DFT results

Calculations on orthorhombic intermetallic ZrPt₄Hg₂Au₂ (No. 44) with DFT (PBEsol) (remark: doubtful: the cell and its end members may not have kept one structure) yield a mixing energy relative to ZrPt₄Au₄ and ZrPt₄Hg₄ in the I4/mmm structure of -1.423 meV per atom.